DFT results

Q: What does rev-vdW-DF2 give for an adsorbate layer of CH on CoSi2(111) with Si termination (cell cross-section 1.12 nm^2) (remark: not checked against measurements; the surface itself rearranges; lies above a mixture of thinner and denser layers in rev-vdW-DF2)?
A: The average formation energy per adsorbate at a coverage of 3.6 nm⁻², relative to gas-phase CH4 and H2 is 1.68 eV and the average formation energy per adsorbate at a coverage of 5.4 nm⁻², relative to gas-phase CH4 and H2 is 1.58 eV.

Task: estimate the optB88-vdW//rev-vdW-DF2 result for the OH* adlayer on Ni–Si-terminated NiSi(010) (cell axes b < a < c) (cell cross-section 1.16 nm^2) (remark: not checked against measurements; lies above a mixture of thinner and denser layers in rev-vdW-DF2).
Answer: average formation energy per adsorbate at a coverage of 3.5 nm⁻², relative to gas-phase H2O and H2 -1.37 eV and average formation energy per adsorbate at a coverage of 5.2 nm⁻², relative to gas-phase H2O and H2 -1.40 eV

Q: What does RPBE//rev-vdW-DF2 give for an adsorbate layer of NH2 on Mo3Si(110) with Si termination (cell cross-section 1.35 nm^2) (remark: not checked against measurements)?
A: The average formation energy per adsorbate at a coverage of 0.7 nm⁻², relative to gas-phase NH3 and H2 is -0.39 eV, the average formation energy per adsorbate at a coverage of 3.0 nm⁻², relative to gas-phase NH3 and H2 is -0.37 eV, the average formation energy per adsorbate at a coverage of 4.4 nm⁻², relative to gas-phase NH3 and H2 is -0.29 eV, the average formation energy per adsorbate at a coverage of 5.9 nm⁻², relative to gas-phase NH3 and H2 is -0.24 eV, the average formation energy per adsorbate at a coverage of 8.9 nm⁻², relative to gas-phase NH3 and H2 is -0.08 eV and the average formation energy per adsorbate at a coverage of 10.3 nm⁻², relative to gas-phase NH3 and H2 is 0.06 eV.

Task: estimate the RPBE//rev-vdW-DF2 result for NH2 adsorbed on W(110) (cell cross-section 1.14 nm^2).
Answer: average formation energy per adsorbate at a coverage of 10.5 nm⁻², relative to gas-phase NH3 and H2 -0.38 eV, average formation energy per adsorbate at a coverage of 12.3 nm⁻², relative to gas-phase NH3 and H2 -0.18 eV and average formation energy per adsorbate at a coverage of 14.1 nm⁻², relative to gas-phase NH3 and H2 0.01 eV

Q: What does optB88-vdW//rev-vdW-DF2 give for adsorbed layer of W atoms on Si-terminated tetragonal WSi2(112) (cell cross-section 1.24 nm^2) (remark: not checked against measurements; the surface itself rearranges; at best metastable in rev-vdW-DF2; lies above a mixture of thinner and denser layers in rev-vdW-DF2; may be far too high, as forms that rebuild the surface were set aside)?
A: The integral formation energy per adsorbate at 8.0 nm⁻², W(s) reference is 0.96 eV, the integral formation energy per adsorbate at 12.9 nm⁻², W(s) reference is 1.00 eV and the integral formation energy per adsorbate at 14.5 nm⁻², W(s) reference is 0.98 eV.

Q: What does optB88-vdW//rev-vdW-DF2 give for a SiH overlayer on the Si-terminated (011) face of PtSi (b < a < c axis setting) (cell cross-section 1.58 nm^2) (remark: not checked against measurements)?
A: The average formation energy per adsorbate at a coverage of 12.0 nm⁻², relative to gas-phase SiH4 and H2 is -0.23 eV.

Task: estimate the rev-vdW-DF2 result for Al(CH3) adsorbed on Mo(321) (cell cross-section 1.11 nm^2) (remark: not checked against measurements).
Answer: average formation energy per adsorbate with respect to solid Al, CH4 gas and H2 gas, 0.9 adsorbates/nm² -1.16 eV, average formation energy per adsorbate with respect to solid Al, CH4 gas and H2 gas, 3.6 adsorbates/nm² -1.14 eV, average formation energy per adsorbate with respect to solid Al, CH4 gas and H2 gas, 4.5 adsorbates/nm² -1.10 eV, average formation energy per adsorbate with respect to solid Al, CH4 gas and H2 gas, 5.4 adsorbates/nm² -1.07 eV, average formation energy per adsorbate with respect to solid Al, CH4 gas and H2 gas, 8.1 adsorbates/nm² -0.97 eV and average formation energy per adsorbate with respect to solid Al, CH4 gas and H2 gas, 9.0 adsorbates/nm² -0.85 eV

Q: What does optB88-vdW//rev-vdW-DF2 give for N(CH3)2 adsorbed on Ru/Si-terminated CsCl-type RuSi(110) (cell cross-section 0.97 nm^2) (remark: not checked against measurements)?
A: The adsorbate formation energy, averaged over all adsorbates at 1.0/nm², with respect to CH4(g), NH3(g) and H2(g) is 1.39 eV, the adsorbate formation energy, averaged over all adsorbates at 2.1/nm², with respect to CH4(g), NH3(g) and H2(g) is 1.34 eV, the adsorbate formation energy, averaged over all adsorbates at 3.1/nm², with respect to CH4(g), NH3(g) and H2(g) is 1.44 eV, the adsorbate formation energy, averaged over all adsorbates at 4.1/nm², with respect to CH4(g), NH3(g) and H2(g) is 1.42 eV and the adsorbate formation energy, averaged over all adsorbates at 5.1/nm², with respect to CH4(g), NH3(g) and H2(g) is 1.56 eV.

Task: estimate the optB88-vdW//rev-vdW-DF2 result for N(CH3)2(ads) on HfN(100), mixed Hf–N termination (cell cross-section 1.03 nm^2) (remark: not checked against measurements; a forced packing, past saturation; the program warned about an electronic state).
Answer: adsorbate formation energy, averaged over all adsorbates at 6.8/nm², with respect to CH4(g), NH3(g) and H2(g) 1.26 eV and adsorbate formation energy, averaged over all adsorbates at 7.8/nm², with respect to CH4(g), NH3(g) and H2(g) 2.05 eV

Task: estimate the optB88-vdW//rev-vdW-DF2 result for CH3O adsorbed on Ru(0001) (cell cross-section 1.02 nm^2).
Answer: adsorbate formation energy, averaged over all adsorbates at 8.8/nm², with respect to CH4(g), H2O(g) and H2(g) 0.61 eV, adsorbate formation energy, averaged over all adsorbates at 9.8/nm², with respect to CH4(g), H2O(g) and H2(g) 0.75 eV, adsorbate formation energy, averaged over all adsorbates at 10.8/nm², with respect to CH4(g), H2O(g) and H2(g) 0.93 eV and adsorbate formation energy, averaged over all adsorbates at 11.8/nm², with respect to CH4(g), H2O(g) and H2(g) 1.09 eV

Task: estimate the rev-vdW-DF2 result for an adlayer of N(CH3)2 on Si-terminated IrSi(011) (axes b < a < c) (1.57 nm² cell) (remark: not checked against measurements).
Answer: adsorbate formation energy, averaged over all adsorbates at 0.6/nm², with respect to CH4(g), NH3(g) and H2(g) 0.75 eV, adsorbate formation energy, averaged over all adsorbates at 1.3/nm², with respect to CH4(g), NH3(g) and H2(g) 0.75 eV, adsorbate formation energy, averaged over all adsorbates at 1.9/nm², with respect to CH4(g), NH3(g) and H2(g) 0.74 eV, adsorbate formation energy, averaged over all adsorbates at 2.5/nm², with respect to CH4(g), NH3(g) and H2(g) 0.73 eV, adsorbate formation energy, averaged over all adsorbates at 3.2/nm², with respect to CH4(g), NH3(g) and H2(g) 0.75 eV and adsorbate formation energy, averaged over all adsorbates at 3.8/nm², with respect to CH4(g), NH3(g) and H2(g) 0.77 eV

Task: estimate the optB88-vdW//rev-vdW-DF2 result for atomic Al on the Al/Sc-terminated Al3Sc(111) surface (cell cross-section 1.16 nm^2) (remark: not checked against measurements; lies above a mixture of thinner and denser layers in rev-vdW-DF2).
Answer: integral formation energy per adsorbate at 3.4 nm⁻², Al(s) reference 0.13 eV, integral formation energy per adsorbate at 5.2 nm⁻², Al(s) reference -0.01 eV, integral formation energy per adsorbate at 6.9 nm⁻², Al(s) reference -0.04 eV, integral formation energy per adsorbate at 8.6 nm⁻², Al(s) reference -0.06 eV, integral formation energy per adsorbate at 10.3 nm⁻², Al(s) reference -0.05 eV and integral formation energy per adsorbate at 12.1 nm⁻², Al(s) reference -0.06 eV